First-principles data

ωB97X-D3(BJ) gives gaseous [CuI]2 (name: copper monoiodide dimer) a net charge on each Cu atom from Hirshfeld population analysis of 0.25 e and a net charge on each I atom from Hirshfeld population analysis of -0.25 e.